| Compound | Space group | System | Functional | Remark | Reorganisation energy λ for q = +1, starting at the q = 0 equilibrium geometry [eV] | Huang–Rhys factor S for relaxation in charge state +1 from the geometry of charge state 0 |
|---|---|---|---|---|---|---|
| o-HfO2 | Pca2_1 | lutetium substitutional on hafnium (Lu(Hf)), net spin 2 μB at charge +1 and 1 μB at charge 0 | r²SCAN | the same atoms are lower as another defect; one charge would lose its carrier to a band; from an extrapolated curve; such values missed their lab check | 0.53 | 16 |